Calculated properties

In4Al2P3As3 in Pmm2 was studied in PET-OMat-S (machine-learned potential) (remark: without LO-TO splitting), where its highest-frequency Γ mode without LO–TO splitting equals 386 cm^-1.
Al2AsSb in P-4m2 (P-4m2 order) was studied in SevenNet-0 (machine-learned potential), where its volume equals 26.5 Å³ per atom.